{"formula": "ordered Sr₀.₅Ca₀.₅Ga₂", "sg": "#216", "case": "neutral Sr-on-Ca antisite defect, calculated in a cell of 48 atoms", "xc": "r²SCAN+SOC", "remark": "doubtful", "DOS within ~0.4 eV of EF [states/eV per atom]": 0.498}
{"formula": "Ta₂W₂Mo intermetallic", "sg": "#166", "case": "Hf replacing W, 1-in-14 replacement", "xc": "r²SCAN", "DOS within ~0.4 eV of EF [states/eV per atom]": 0.629}
{"formula": "FePd₃ intermetallic", "sg": "#194", "case": "Co replacing Fe, 1-in-6 replacement", "xc": "rMS-RPBEl", "DOS within ~0.4 eV of EF [states/eV per atom]": 0.812, "spin polarization near the Fermi level [%]": -39.55, "net magnetic moment of the simulation cell (spin only) [Bohr magnetons]": 24.25, "largest single-site spin moment (m_max) [Bohr magnetons]": 3.408}
{"formula": "ScCo₄Zn intermetallic", "sg": "#216", "xc": "r²SCAN", "DOS within ~0.4 eV of EF [states/eV per atom]": 0.880, "spin polarization near the Fermi level [%]": -53.84, "largest single-site spin moment (m_max) [Bohr magnetons]": 1.754}
{"formula": "Ti2PtAl3", "sg": "Cmmm", "xc": "HSE", "DOS within ~0.4 eV of EF [states/eV per atom]": 0.388}
{"formula": "BaPd₃Ga₂ intermetallic", "sg": "#191", "xc": "vdW-DF3-opt2", "DOS within ~0.4 eV of EF [states/eV per atom]": 0.342}
{"formula": "MgRh₂ intermetallic", "sg": "#227", "case": "Pb replacing Mg, with 25% lead", "xc": "WC", "DOS within ~0.4 eV of EF [states/eV per atom]": 0.916}
{"formula": "titanium ruthenium silicide (TiRu₆Si₅)", "sg": "#12", "xc": "r²SCAN", "DOS within ~0.4 eV of EF [states/eV per atom]": 0.160}